[r²SCAN + T-matrix and Boltzmann transport] zinc-blende GaP (F-43m), V on Ga's site, neutral, 2 unpaired electrons (remark: this method missed its lab check; leaves out scattering by the defect's spin or reorientation): defect concentration giving ΔκL/κL,0 = −10% at 300 K = 1.6e+19 per cm³, defect concentration giving ΔκL/κL,0 = −50% at 300 K = 2.2e+20 per cm³